Calculated properties

crystal & space group & case & method & remark & d_NN(Au–O) at q = +1 [Å] & Au dopant offset from the lattice site at q = +1 [Å] & d_NN(Au–O) at q = 0 [Å] & Au dopant offset from the lattice site at q = 0 [Å] & d_NN(Au–O) at q = -2 [Å] & Au dopant offset from the lattice site at q = -2 [Å] \\
\hline
rhombohedral LiNbO₃ & R3c, no. 161 & Au_Nb defect & DD-RSH-CAM & this charge state isn't settled & 1.94 & 0.23 & 1.95 & 0.16 & 1.96 & 0.14 \\